Calculated properties

crystal & symmetry & system & functional & remark & result \\
\hline
HfZr₅NbN₇ & R3m, #160 & neutral Hf-on-Zr antisite defect (Hf(Zr)) (site 4 of 5), 42-atom supercell & TM & - & N(E) within ~0.4 eV of EF 0.339 states/eV per atom \\
Pt₂Pd₂Ni₅ & C2/m, #12 & (100) surface plane, 20.8 Å thick film & DFT-r2SCAN & doubtful: it includes the strain energy of another functional's geometry & surface energy γ 2.15 J/m2 \\
Ti₄Nb₂CN₅ & C2/m, #12 & (100) surface plane, 13.6 Å thick film & r2SCAN+D3(BJ) & - & work function Φ 3.17 eV \\
SnZrBr₆ & C2/m, #12 & free-standing 2D crystal, 1-layer slab & HSE06+D3 & - & electron affinity 4.08 eV \\
HfPt₃Pd₄ & Immm, #71 & - & SevenNet-l3i5 (machine-learned potential) & - & G_Hill 63.07 GPa; E_VRH 171.7 GPa; isotropic Poisson ratio (VRH) 0.361; vL (polycrystal) 4.335 km/s; aggregate shear-wave velocity VS 2.019 km/s; elastic-constant Debye temperature TD 268.9 K \\
Cr₃Fe₂Ir₄ & Immm, #71 & - & DFT-r2SCAN & not the ground state; doubtful: two programs disagree under PBEsol & ρ 14.25 g/cm³; mean nearest-neighbour distance 2.609 Å; mean separation ⟨d⟩ between iron and its 12 closest neighbors 2.686 Å \\
ZrPd₅As & P4/mmm, #123 & neutral As-on-Pd antisite defect (As(Pd)) (12-fold site), 28-atom supercell & DFT-r2SCAN & - & N(E) within ~0.4 eV of EF 0.430 states/eV per atom \\
Cs₂AuMnBr₆ & I4/mmm, #139 & - & HISS & - & computed electronic band gap 1.17 eV \\
LuPt₂Si₂ & P4/nmm, #129 & Sc substituting for Lu (Sc(Lu)), 1 in every 8 substituted & DFT-HSE06 & doubtful: it includes the strain energy of another functional's geometry & substitutional energy 0.37 eV \\
CaIn3 & P63/mmc & neutral B interstitial, 24-atom cell, Ca-rich & r2SCAN+SOC & doubtful: it includes the strain energy of another functional's geometry & defect formation energy 1.91 eV \\
CaPdNiP₂ & I4̄m2, #119 & (100) surface plane, 8.0 Å thick film & MACE-MPA-0 (machine-learned potential) & - & surface energy γ 0.95 J/m2 \\
Ba₄SiCl₄ & C2/m, #12 & Cs substituting for Ba (Cs(Ba)) (next to 4 Cl and 2 Si), 1 in every 12 substituted & SevenNet-l3i5 (machine-learned potential) & - & substitutional energy 1.16 eV \\